* Al4CSO3 in Cmc2_1: DFT-LDA conduction-band effective mass 0.35 m_0
* CdMg4SSe4 in Imm2: GGA-PBEsol conduction-band effective mass 0.18 m_0
* Ag4Ge2S4TeSe in Cm: r²SCAN+D3(BJ)-ATM conduction-band effective mass 0.14 m_0
* SnZnSe2 in R3m: DFT-LDA (remark: doubtful) conduction-band effective mass 0.19 m_0
* Fr2Ag5AuS4 in C2/m: GGA-PBEsol (remark: doubtful) conduction-band effective mass 0.44 m_0
* CdInPSe in R3m: r²SCAN conduction-band effective mass 0.08 m_0
* SrY2O4 in Cmcm: TASK conduction-band effective mass 0.73 m_0
* Mg2InPN4 in Pmn2_1: r²SCAN+D4 conduction-band effective mass 0.30 m_0
* MgCdSi2P4 in I-4: MS-B86bl conduction-band effective mass 0.39 m_0
* Zr2Pt2SnSi in R3m: GGA-PBEsol conduction-band effective mass 0.95 m_0
* PtTeClF in P-1: rVV10 (remark: doubtful) conduction-band effective mass 0.54 m_0
* RbSnS2F in P2_1/m: GGA-PBEsol conduction-band effective mass 0.59 m_0
* ZnCd3STe3 in R3m: TM conduction-band effective mass 0.10 m_0
* FrPb2F5 in I4/mmm: r²SCAN+SOC conduction-band effective mass 0.76 m_0
* Li2HgSnSSe3 in Cm: DFT-LDA conduction-band effective mass 0.13 m_0
* Ga2AlB3N2P4 in Cm: r²SCAN conduction-band effective mass 0.25 m_0
* TaNb3Co4Si4 in P-43m: GAM conduction-band effective mass 0.23 m_0
* InGaY2N4 in R3m: GGA-PBEsol conduction-band effective mass 0.14 m_0
* KLi2PO3S in Cm: r²SCAN conduction-band effective mass 0.49 m_0
* Li2Tl2STe2Se in C2: r²SCAN conduction-band effective mass 0.20 m_0
* Li4TiSnO6 in C2/m: r²SCAN (remark: doubtful) conduction-band effective mass 1.03 m_0
* AlNbO4 in I-4m2: r²SCAN (remark: doubtful) conduction-band effective mass 0.57 m_0
* Cs2Li4BrCl5 in I-42m: GGA-PBEsol conduction-band effective mass 0.41 m_0
* Rb2AuBr in R-3m: GGA-PBEsol conduction-band effective mass 0.38 m_0